Simulation summary

When an O vacancy in amorphous In-Sn oxide (In:Sn = 9:1) (mean over sites) is calculated with HISS (remark: a learned potential made the glass; not checked against measurements), the minimum one-hop energy barrier for vacancy migration, charge +2 is 0.62 eV. When a primary knock-on carbon atom in silicon carbide (SiC) (P6_3mc, no. 186) (4H polytype, on one of the polytype's inequivalent sites, bonded to 4 Si, 192-atom cell at 0 K, kicked along [0.01 0.04 -0.05 1], 69° from pointing at a bonded neighbour, on a line that passes 0.1 Å from the Si atom 3.1 Å ahead, one trajectory after a recoil of 67.5 eV) is calculated with HSE06 on r2SCAN geometries (remark: not checked against measurements), the excess potential energy ΔE_pot over the pristine lattice at the trajectory's highest-energy snapshot is 52.60 eV. We ran rev-vdW-DF2 on the reaction CHCHCH* → C2H2* + CH* on Pt(111) (remark: not checked against measurements) and found that its reaction energy for separately adsorbed reactants and products is -0.44 eV. When the vacancy-scandium pair (VO–ScZr) in baddeleyite (zirconia) (charge +1, on the O site with 3 Zr at 2.05 to 2.16 Å, atom: O with 2 Zr at 2.01 to 2.12 Å and 1 Sc at 2.14 Å, 2.1 Å from the defect) is calculated with HSE06 ΔSCF on r2SCAN geometries (remark: such values missed their lab check), the O 1s BE shift referenced to the same crystallographic site in the pristine host is 0.21 eV and the O 1s core-level binding energy shift relative to the average over O sites in the perfect crystal is -0.04 eV. When gaseous ZnEt2(thf) (name: diethyl(tetrahydrofuran)zinc) is calculated with binary-encounter-Bethe (BEB) theory on G0W0 levels//ωB97X-D3(BJ) (remark: not checked against measurements), the ionization rate constant Kiz for Maxwellian electrons at Te = 2 eV is 7.7e-16 m³/s, the ionization rate constant Kiz for Maxwellian electrons at Te = 3 eV is 5.8e-15 m³/s, the ionization rate constant Kiz for Maxwellian electrons at Te = 5 eV is 3.6e-14 m³/s and the ionization rate constant Kiz for Maxwellian electrons at Te = 10 eV is 1.9e-13 m³/s. We ran rev-vdW-DF2 on the band of the Si-F stretch of F bonded to Si (the higher in wavenumber of 2 such; one mode per cell) at the reacting site before the step F* + SiF3* → SiF4 (earlier: SiF4 dissociates at its bond to F) on bare Ru(0001) (1.0 nm² cell) (remark: such values missed their lab check in r2SCAN+rVV10) and found that its vibrational frequency in the harmonic approximation is 870 cm⁻¹. We ran r2SCAN+rVV10 on monoclinic (P21/c) HfO2 with Y on 9.38% of the cation sites and V on 9.38% of the cation sites (stress-free, one quasi-random Hf26Y3V3O64 cell) (remark: not checked against measurements) and found that its Hill average of the bulk modulus, KH is 189 GPa and its G_VRH is 84 GPa. We ran r2SCAN+rVV10 on a gain peak (mostly the rock of CH3 bonded to C) in the infrared difference spectrum (after less before, reacting groups only, field normal to the surface, 20 cm-1 line width) of the step O-H* + Hf(OEt)4 → O-Hf(OEt)3* + EtOH on alpha-cristobalite SiO2 (101) surface carrying 4.9 × 10¹⁴ single silanols/cm² (1.6 nm² cell) (remark: such values missed their lab check in r2SCAN+rVV10; the product may have lower forms) and found that its vibrational frequency in the harmonic approximation is 1179 cm⁻¹.